First-principles data

## Sn2IrCa in Cmcm, (041)-oriented surface
DFT (r2SCAN) results
electron work function: 3.69 eV

## Ti2VMo2 in R-3m, (10-14) surface
DFT (r2SCAN) results
electron work function: 3.52 eV